TiNAt (#59) | PET-MAD-S 1.6+D3(BJ) (machine-learned potential) | heat of formation -1.4 eV atom⁻¹
MnWP2 (#194) | LDA | heat of formation -0.6 eV atom⁻¹
LiMnPO (#51) | BEEF-vdW | heat of formation -1.2 eV atom⁻¹
Nb5W2 (#166) | RPA@r2SCAN | heat of formation 0.0 eV atom⁻¹
Sc2YAlN4 (#99) | r²SCAN | heat of formation -1.8 eV atom⁻¹
CsNaInBi (#160) | LDA | heat of formation -0.3 eV atom⁻¹
Cu3IrIn8 (Pm-3m) | PET-OMat-S (machine-learned potential) | heat of formation -0.1 eV atom⁻¹
Hf2IrSi2 (#12) | r²SCAN | heat of formation -1.0 eV atom⁻¹
SrCu2O2 (#141) | r²SCAN | heat of formation -1.5 eV atom⁻¹
In3As2Sb (#71) | MACE-MPA-0 (machine-learned potential) | heat of formation 0.0 eV atom⁻¹
GaB3P2Sb2 (#38) | PET-OMAD-S (machine-learned potential) | heat of formation 0.1 eV atom⁻¹
Pd2Sn (#194) | RPA@r2SCAN | heat of formation -0.6 eV atom⁻¹
MgMnF6 (P312) | WC | heat of formation -2.7 eV atom⁻¹
CuZn2AlTe4 (#39) | SevenNet-0 (machine-learned potential) | heat of formation -0.4 eV atom⁻¹
Ti2FeIr2CuGa2 (#82) | PET-OMat-S (machine-learned potential) | heat of formation -0.5 eV atom⁻¹
Ag2CdSiSe3Te (#8) | r2SCAN+D3(BJ) (remark: doubtful: it includes the strain energy of another functional's geometry) | heat of formation -0.3 eV atom⁻¹